First-principles data

Formula & System & Theory & Remark & Result \\
\hline
Si(100)-(2×1):Cl with one Cl on each dimer atom & etch step Cl2(g) → Cl (near the surface, with no covalent bond to it) + Cl (on a further Si), with none of the surface's bonds parted (the first reaction of Cl2 near the Si-Ge back bond of (*Ge)SiCl3; once the site has reacted with 2 Cl2; Ge in place of two of the site's Si neighbours), cell area 1.18 nm² & transition-state theory on RPBE//r2SCAN+rVV10 & r2SCAN+rVV10 missed its lab check on barriers; a higher saddle may lie on the way; another bond may react more easily; includes the strain of a crowded layer & log10 of the rate per empty site in s⁻¹ for gas-phase reactant at 1 Torr crossing the barrier at 25 °C -32.0; log10 of the rate per empty site in s⁻¹ for gas-phase reactant at 1 Torr crossing the barrier at 250 °C -17.2; log10 of the rate per empty site in s⁻¹ for gas-phase reactant at 1 Torr crossing the barrier at 600 °C -9.2 \\
clean Si(001)-2×1 & reaction C2H4(g) → C2H4* (addition to dangling bonds; one C atom bonds to each site) at the two atoms of one dimer (bare Ge and bare Ge), 2.36 nm² cell & transition-state theory on HSE06-D3(BJ)//r2SCAN+rVV10 & r2SCAN+rVV10 missed its lab check on barriers & base-10 logarithm of the per-site rate (s⁻¹, per free site) of barrier crossing from the gas at 1 Torr and 400 °C 4.6; base-10 logarithm of the per-site rate (s⁻¹, per free site) of barrier crossing from the gas at 1 Torr and 600 °C 4.0; base-10 logarithm of the per-site rate (s⁻¹, per free site) of barrier crossing from the gas at 1 Torr and 800 °C 3.6; base-10 logarithm of the per-site rate (s⁻¹, per free site) of barrier crossing from the gas at 1 Torr and 1000 °C 3.4; log₁₀ of the first-order rate constant for reaction from the adsorbed state, in s⁻¹, at 400 °C 9.6; log₁₀ of the first-order rate constant for reaction from the adsorbed state, in s⁻¹, at 600 °C 10.2 \\
α-cristobalite SiO2(101) with 4.9 F per nm² & etch step (*O)3SiF + CF4(g) → (*O)2SiF2 + *OCF3 (CF4 breaking the Si-O back bond), 1.63 nm² cell & transition-state theory on HSE06-D3(BJ)//r2SCAN+rVV10 with a ωB97M-V cluster correction & r2SCAN+rVV10 missed its lab check on barriers & log10 reaction rate (s⁻¹ per free site, from gas, 1 Torr, 25 °C) -57.2; log10 reaction rate (s⁻¹ per free site, from gas, 1 Torr, 250 °C) -31.6; log10 reaction rate (s⁻¹ per free site, from gas, 1 Torr, 600 °C) -17.8; base-10 logarithm of the first-order rate constant in s⁻¹ for reaction of the adsorbed reactant at 25 °C -49.4; base-10 logarithm of the first-order rate constant in s⁻¹ for reaction of the adsorbed reactant at 250 °C -23.1 \\
clean Si0.75Ge0.25(001)-(2×1) at the in-plane lattice constant of Si (−1.0% strain) & reaction SiH4(g) → SiH3* + H* (dissociative adsorption) at the two atoms of one dimer (bare Ge and bare Ge), surface supercell of 2.36 nm² & transition-state theory on HSE06-D3(BJ)//r2SCAN+rVV10 & r2SCAN+rVV10 missed its lab check on barriers; one random arrangement of the alloy & base-10 logarithm of the per-site rate (s⁻¹, per free site) of barrier crossing from the gas at 1 Torr and 400 °C 1.5; base-10 logarithm of the per-site rate (s⁻¹, per free site) of barrier crossing from the gas at 1 Torr and 600 °C 2.0; base-10 logarithm of the per-site rate (s⁻¹, per free site) of barrier crossing from the gas at 1 Torr and 800 °C 2.3; base-10 logarithm of the per-site rate (s⁻¹, per free site) of barrier crossing from the gas at 1 Torr and 1000 °C 2.6; log₁₀ of the first-order rate constant for reaction from the adsorbed state, in s⁻¹, at 400 °C 7.3; log₁₀ of the first-order rate constant for reaction from the adsorbed state, in s⁻¹, at 600 °C 8.5 \\
OH-terminated amorphous InGaZnO4 (6.9 OH/nm²) & reaction O-Si(OEt)3* + H2O → O-Si(OH)(OEt)2* + EtOH (co-reactant's ligand exchange; following O-H* + Si(OEt)4 → O-Si(OEt)3* + EtOH; the grafted Si is bonded to one O of the surface), surface supercell of 1.16 nm² & transition-state theory on ωB97M-V//r2SCAN+rVV10 & r2SCAN+rVV10 missed its lab check on barriers; one patch of a glass that a learned potential made; the barrier may be largely the molecule's release from another site & base-10 logarithm of the per-site rate (s⁻¹, per free site) of barrier crossing from the gas at 1 Torr and 200 °C -5.2; base-10 logarithm of the per-site rate (s⁻¹, per free site) of barrier crossing from the gas at 1 Torr and 300 °C -4.1; base-10 logarithm of the per-site rate (s⁻¹, per free site) of barrier crossing from the gas at 1 Torr and 400 °C -3.4; log₁₀ of the first-order rate constant for reaction from the adsorbed state, in s⁻¹, at 100 °C -7.0; log₁₀ of the first-order rate constant for reaction from the adsorbed state, in s⁻¹, at 200 °C -2.9; log₁₀ of the first-order rate constant for reaction from the adsorbed state, in s⁻¹, at 300 °C -0.3 \\
amorphous Si3N4 with 4.3 NH2 and 4.3 NH per nm² & etch step (*N)3Si(NH2) + H2O(g) → (*N)3Si(OH) + NH3(g) (H2O replacing NH2), at the Si that starts bonded to N at 1.72, N at 1.75, N at 1.77 and N at 1.77 Å, whose 1.72 Å bond breaks, 1.16 nm² cell & transition-state theory on HSE06-D3(BJ)//r2SCAN+rVV10 & r2SCAN+rVV10 missed its lab check on barriers; its edge-sharing tetrahedra may be unusually reactive; one patch of a glass that a learned potential made; one site of one small amorphous model; the surface is metastable, as it has a lower form & log10 reaction rate (s⁻¹ per free site, from gas, 1 Torr, 250 °C) -8.5; log10 reaction rate (s⁻¹ per free site, from gas, 1 Torr, 600 °C) -4.5; base-10 logarithm of the first-order rate constant in s⁻¹ for reaction of the adsorbed reactant at 25 °C -16.3; base-10 logarithm of the first-order rate constant in s⁻¹ for reaction of the adsorbed reactant at 250 °C -4.3; base-10 logarithm of the first-order rate constant in s⁻¹ for reaction of the adsorbed reactant at 600 °C 2.1 \\
H-covered InP(001)-2×2 & reaction AsH3(g) + H* → AsH2* + H2(g) (exchange with a surface group; the molecule's H atom bonds to the surface group's H atom, and the rest of the molecule stays on the surface) at a surface P atom, each dimer carrying one hydrogen atom, supercell area 1.39 nm² & transition-state theory on HSE06-D3(BJ)//r2SCAN+rVV10 & not checked against measurements & base-10 logarithm of the per-site rate (s⁻¹, per free site) of barrier crossing from the gas at 1 Torr and 400 °C -6.1; base-10 logarithm of the per-site rate (s⁻¹, per free site) of barrier crossing from the gas at 1 Torr and 550 °C -4.5; base-10 logarithm of the per-site rate (s⁻¹, per free site) of barrier crossing from the gas at 1 Torr and 700 °C -3.4; log₁₀ of the first-order rate constant for reaction from the adsorbed state, in s⁻¹, at 400 °C -0.1; log₁₀ of the first-order rate constant for reaction from the adsorbed state, in s⁻¹, at 550 °C 2.0; log₁₀ of the first-order rate constant for reaction from the adsorbed state, in s⁻¹, at 700 °C 3.4 \\
hydrogen-passivated (2×1) reconstruction of the germanium (001) surface, outside the reaction site & reaction SiH3CH3(g) → SiH2CH3* + H* (dissociative adsorption) at the two atoms of one dimer (bare Ge and bare Ge), surface supercell of 2.56 nm² & transition-state theory on rev-vdW-DF2//r2SCAN+rVV10 & r2SCAN+rVV10 missed its lab check on barriers & base-10 logarithm of the per-site rate (s⁻¹, per free site) of barrier crossing from the gas at 1 Torr and 300 °C -1.3; base-10 logarithm of the per-site rate (s⁻¹, per free site) of barrier crossing from the gas at 1 Torr and 400 °C -0.8; base-10 logarithm of the per-site rate (s⁻¹, per free site) of barrier crossing from the gas at 1 Torr and 500 °C -0.4; log₁₀ of the first-order rate constant for reaction from the adsorbed state, in s⁻¹, at 300 °C 6.0; log₁₀ of the first-order rate constant for reaction from the adsorbed state, in s⁻¹, at 400 °C 7.0; log₁₀ of the first-order rate constant for reaction from the adsorbed state, in s⁻¹, at 500 °C 7.7 \\
5-fold site on the ScF3(100) surface & ligand transfer F* + SiCl2(CH3)2 → Cl* + SiFCl(CH3)2, which hands Cl to a top Sc atom (originally bonded to 5 F), cell area 1.62 nm² & transition-state theory on rev-vdW-DF2//r2SCAN+rVV10 & r2SCAN+rVV10 missed its lab check on barriers & log10 of the rate per empty site in s⁻¹ for gas-phase reactant at 1 Torr crossing the barrier at 150 °C -1.2; log10 of the rate per empty site in s⁻¹ for gas-phase reactant at 1 Torr crossing the barrier at 250 °C -1.2; log10 of the rate per empty site in s⁻¹ for gas-phase reactant at 1 Torr crossing the barrier at 350 °C -1.2; log10 of the first-order rate constant in s⁻¹ for reaction of the adsorbed reactant at 150 °C 2.5; log10 of the first-order rate constant in s⁻¹ for reaction of the adsorbed reactant at 250 °C 4.2; log10 of the first-order rate constant in s⁻¹ for reaction of the adsorbed reactant at 350 °C 5.2 \\
tetragonal SrTiO3(001) (clean, TiO2-terminated) & etch step NF3(g) → F (on 1 Ti) + NF2 (on 1 Ti), where the NF2 is held only through its F, with no bond from its N to the surface (NF3 breaking its N-F bond), cell area 1.21 nm² & transition-state theory on RPBE//r2SCAN+rVV10 & not checked against measurements; its electronic state is in doubt & log10 of the rate per empty site in s⁻¹ for gas-phase reactant at 1 Torr crossing the barrier at 25 °C -4.4; log10 of the rate per empty site in s⁻¹ for gas-phase reactant at 1 Torr crossing the barrier at 250 °C -1.3; log10 of the rate per empty site in s⁻¹ for gas-phase reactant at 1 Torr crossing the barrier at 600 °C 0.5 \\